First-principles data

| Formula | Symmetry | experiment | Functional | Remark | Formation energy [eV/atom] |
|---|---|---|---|---|---|
| ordered Mg0.5Zn0.5O | P4/mmm, tetragonal | - | PBEsol | - | -1.62 |
| GaIn2Sb2As | P3m1, trigonal | - | MACE-MPA-0 (machine-learned potential) | - | -0.12 |
| Pb3HfTi2O9 (lead hafnium titanium oxide) | Cmmm, orthorhombic | - | WC | doubtful: it includes the strain energy of another functional's geometry | -2.39 |
| LaLuO3 (lanthanum lutetium oxide) | P3m1, trigonal | - | PBEsol | - | -3.51 |
| Mg5Zn2O7 (magnesium zinc oxide) | C2/m, monoclinic | - | SevenNet-0 (machine-learned potential) | - | -2.34 |
| MoSeTe | Pm, monoclinic | - | LDA | doubtful: it includes the strain energy of another functional's geometry | -0.42 |
| ordered Sn0.5Ge0.5S | P4/mmm, tetragonal | - | PBEsol | - | -0.32 |
| Cu4InGa3O8 (copper indium gallium oxide) | P-3m1, trigonal | - | PBEsol | - | -1.31 |
| GeSi11 | Cm, monoclinic | - | PET-MAD-S 1.6 (machine-learned potential) | - | 0.00 |
| PtNiSi (platinum nickel silicide) | F-43m, cubic | - | PBEsol | - | -0.22 |
| NbZrTaO6 (niobium zirconium tantalum oxide) | P3m1, trigonal | - | PBEsol | doubtful: it includes the strain energy of another functional's geometry | -2.97 |
| Sn2ZrTiO6 (tin zirconium titanium oxide) | P4mm, tetragonal | - | MACE-MPA-0 (machine-learned potential) | - | -2.49 |
| Cd3SiO5 | P4/nmm, tetragonal | - | PBE | - | -1.66 |
| TiW intermetallic | P3m1, trigonal | - | r2SCAN | - | 0.30 |
| K2Au2I3Cl3 | Fmm2, orthorhombic | - | BLYP+D3 | - | -1.06 |
| Ge2HfTiO6 | I4mm, tetragonal | - | PBE | doubtful: it includes the strain energy of another functional's geometry | -2.19 |
| Ta3W5 intermetallic | Pmmm, orthorhombic | - | MACE-MPA-0 (machine-learned potential) | - | -0.09 |
| TiO2 | I4/m | TiO2 (rutile, P42/mnm): formation enthalpy = -912 kJ/mol (298 K) | PBE | doubtful: it includes the strain energy of another functional's geometry | -3.01 |
| CrMoN2 (chromium molybdenum nitride) | R-3m, rhombohedral | - | PBE | not the ground state | -0.28 |
| NbN | Fm-3m | NbN (phase not stated): formation enthalpy = -59 kcal/mol (298 K) | PBE | - | -0.99 |
| Ge3Si3C | Cm, monoclinic | - | PBEsol | - | 0.22 |
| ordered Ge0.5Si0.5S2 | I-4, tetragonal | - | MACE-MPA-0 (machine-learned potential) | - | -0.48 |
| ScInAl2O6 | R3 | - | PBE | doubtful: it includes the strain energy of another functional's geometry | -2.69 |
| AuB3P3 | Pm, monoclinic | - | PET-MAD-S 1.6 (machine-learned potential) | - | 0.12 |